First-principles data

When fcc iridium (space group Fm$\bar{3}$m) is calculated with r²SCAN, the single-crystal elastic constant C44 is 269.6 GPa, the Poisson's ratio (Hill) is 0.243, the v$_{L}$ (polycrystal) is 5.575 km s⁻¹, the transverse acoustic velocity v$_{T}$ in polycrystalline form is 3.249 km s⁻¹ and the θ$_{D}$ from the mean sound velocity is 442.2 K. In the lab, Ir (Fm-3m) shows a C44 of 256 GPa (single crystal, 300 K), a Poisson's ratio of 0.26 (fcc, 293 K), a longitudinal speed of sound of 5380 m/s (fcc, 293 K), a transverse speed of sound of 3.145 km/s (298 K, quasi-isotropic) and a Debye temperature of 420 K (cubic). When CsCl-type AgCd is calculated with PBE+D3(BJ), the single-crystal elastic constant C44 is 59.80 GPa and the Poisson's ratio (Hill) is 0.391. When Si3 Sn1 (space group P3m1) (same cell size and shape as GeSi$_{3}$) is calculated with PET-MAD-S 1.6 (machine-learned potential), the single-crystal elastic constant C44 is 28.45 GPa, the Poisson's ratio (Hill) is 0.355, the v$_{L}$ (polycrystal) is 6.496 km s⁻¹, the transverse acoustic velocity v$_{T}$ in polycrystalline form is 3.078 km s⁻¹ and the θ$_{D}$ from the mean sound velocity is 375.0 K. When Ge5 Si3 Sn2 (space group I$\bar{4}$m2) is calculated with MACE-MPA-0 (machine-learned potential), the single-crystal elastic constant C44 is 31.11 GPa, the Poisson's ratio (Hill) is 0.314, the empirically estimated Vickers hardness is 3.938 GPa, the v$_{L}$ (polycrystal) is 4.530 km s⁻¹, the transverse acoustic velocity v$_{T}$ in polycrystalline form is 2.361 km s⁻¹ and the θ$_{D}$ from the mean sound velocity is 271.5 K. We ran PET-MAD-S 1.6 (machine-learned potential) on Pb3S2Se (space group P-3m1) and found that its single-crystal elastic constant C44 is 40.21 GPa, its Poisson's ratio (Hill) is 0.293, its v$_{L}$ (polycrystal) is 3.380 km s⁻¹, its transverse acoustic velocity v$_{T}$ in polycrystalline form is 1.828 km s⁻¹ and its θ$_{D}$ from the mean sound velocity is 200.8 K. We ran GGA-PBE on N2 Rb1 (space group I4/mmm) and found that its single-crystal elastic constant C44 is 3.09 GPa. When Al1 Ga4 In1 N6 (space group P3m1) is calculated with GFN1-xTB (tight binding), the single-crystal elastic constant C44 is 36.93 GPa. We ran r2SCAN+rVV10 on manganese dichloride (space group R$\bar{3}$m) (same cell size and shape as CoCl$_{2}$) and found that its single-crystal elastic constant C44 is 10.71 GPa, its maximum spin magnetic moment on a single atom is 4.403 μ_B and its Poisson's ratio (Hill) is 0.316. We ran PET-OMat-S (machine-learned potential) on Cd1 Pb1 Se1 Te1 (space group R3m) and found that its single-crystal elastic constant C44 is 15.36 GPa. We ran PET-MAD-S 1.6 (machine-learned potential) on Cd2 Hg1 Te3 (space group P3m1) and found that its single-crystal elastic constant C44 is 6.79 GPa, its Poisson's ratio (Hill) is 0.392, its v$_{L}$ (polycrystal) is 2.789 km s⁻¹, its transverse acoustic velocity v$_{T}$ in polycrystalline form is 1.174 km s⁻¹ and its θ$_{D}$ from the mean sound velocity is 120.5 K. We ran PET-OMat-S (machine-learned potential) on Al3 Ga1 In2 P6 (space group P3m1) and found that its single-crystal elastic constant C44 is 34.20 GPa, its Poisson's ratio (Hill) is 0.266, its empirically estimated Vickers hardness is 6.014 GPa, its v$_{L}$ (polycrystal) is 6.006 km s⁻¹, its transverse acoustic velocity v$_{T}$ in polycrystalline form is 3.392 km s⁻¹ and its θ$_{D}$ from the mean sound velocity is 397.1 K. We ran SevenNet-l3i5 (machine-learned potential) on Sr3Nb2ZrO9 (space group P-3m1) and found that its single-crystal elastic constant C44 is 87.01 GPa. We ran MACE-MPA-0 (machine-learned potential) on N6 Nb2 Ta3 V1 (space group P3) and found that its single-crystal elastic constant C44 is 74.08 GPa, its Poisson's ratio (Hill) is 0.357, its v$_{L}$ (polycrystal) is 5.827 km s⁻¹, its transverse acoustic velocity v$_{T}$ in polycrystalline form is 2.749 km s⁻¹ and its θ$_{D}$ from the mean sound velocity is 414.1 K. We ran EAM (force field) on Co1 Cu3 (space group R$\bar{3}$m) and found that its single-crystal elastic constant C44 is 44.70 GPa, its Poisson's ratio (Hill) is 0.323, its v$_{L}$ (polycrystal) is 4.815 km s⁻¹, its transverse acoustic velocity v$_{T}$ in polycrystalline form is 2.460 km s⁻¹ and its θ$_{D}$ from the mean sound velocity is 361.9 K. When C1 Ge1 Sn1 Ta1 (space group P3m1) is calculated with GGA-PBE, the single-crystal elastic constant C44 is 23.15 GPa. We ran PET-OMAD-S (machine-learned potential) on As1 Ca1 Li1 (space group P$\bar{6}$2m) and found that its single-crystal elastic constant C44 is 43.95 GPa. We ran MACE-MPA-0 (machine-learned potential) on Al1 Ga1 Hg2 O4 (space group P$\bar{3}$m1) and found that its single-crystal elastic constant C44 is 13.24 GPa. When Bi1 Cd1 P1 Sn1 (space group R3m) is calculated with PET-OMAD-S (machine-learned potential), the single-crystal elastic constant C44 is 5.36 GPa, the Poisson's ratio (Hill) is 0.359, the v$_{L}$ (polycrystal) is 2.966 km s⁻¹, the transverse acoustic velocity v$_{T}$ in polycrystalline form is 1.390 km s⁻¹ and the θ$_{D}$ from the mean sound velocity is 148.9 K. We ran DFT-LDA on As2 Ga2 In1 P1 (space group P3m1) and found that its single-crystal elastic constant C44 is 34.85 GPa, its Poisson's ratio (Hill) is 0.267, its empirically estimated Vickers hardness is 5.900 GPa, its v$_{L}$ (polycrystal) is 4.875 km s⁻¹, its transverse acoustic velocity v$_{T}$ in polycrystalline form is 2.748 km s⁻¹ and its θ$_{D}$ from the mean sound velocity is 318.8 K. When Ge1 Si5 (space group P3m1) is calculated with PET-OMat-S (machine-learned potential), the single-crystal elastic constant C44 is 52.51 GPa, the Poisson's ratio (Hill) is 0.214, the empirically estimated Vickers hardness is 8.801 GPa, the v$_{L}$ (polycrystal) is 7.535 km s⁻¹, the transverse acoustic velocity v$_{T}$ in polycrystalline form is 4.544 km s⁻¹ and the θ$_{D}$ from the mean sound velocity is 543.1 K. When Ag3 Nb1 Se4 (space group P$\bar{4}$3m) is calculated with PBE+D3(BJ)-ATM, the single-crystal elastic constant C44 is 6.61 GPa. When Mo2 N5 V3 (space group R$\bar{3}$m) is calculated with PET-OMat-S (machine-learned potential), the single-crystal elastic constant C44 is 142.2 GPa, the Poisson's ratio (Hill) is 0.348, the v$_{L}$ (polycrystal) is 7.552 km s⁻¹, the transverse acoustic velocity v$_{T}$ in polycrystalline form is 3.643 km s⁻¹ and the θ$_{D}$ from the mean sound velocity is 579.0 K. When Co7 Mo3 Nb2 Zr1 (space group R3m) is calculated with SevenNet-l3i5 (machine-learned potential), the single-crystal elastic constant C44 is 56.67 GPa, the Poisson's ratio (Hill) is 0.366, the v$_{L}$ (polycrystal) is 5.827 km s⁻¹, the transverse acoustic velocity v$_{T}$ in polycrystalline form is 2.680 km s⁻¹ and the θ$_{D}$ from the mean sound velocity is 378.4 K. When Ge2 Sn1 Ta1 (space group P3m1) is calculated with PET-OMAD-S (machine-learned potential), the single-crystal elastic constant C44 is 3.76 GPa, the Poisson's ratio (Hill) is 0.445, the v$_{L}$ (polycrystal) is 2.998 km s⁻¹, the transverse acoustic velocity v$_{T}$ in polycrystalline form is 0.948 km s⁻¹ and the θ$_{D}$ from the mean sound velocity is 107.9 K.